| Compound | Symmetry | Method | Remark | Result |
|---|---|---|---|---|
| CaP₂N₄ | #9 | r2SCAN meta-GGA | - | max. longitudinal piezo coefficient e 1.43 C/m²; maximum longitudinal piezoelectric coefficient d33* 15.3 pC/N; maximum shear piezoelectric coefficient d 27.1 pC/N; hydrostatic d coefficient magnitude 7.2 pC/N; max. longitudinal piezo voltage constant g 141 mV m/N; largest electromechanical coupling k_t² 11.1 % |
| La7AgMn8O24 | Pm-3m | r2SCAN+U | has imaginary modes | frequency of the most unstable phonon mode -164 cm⁻¹ |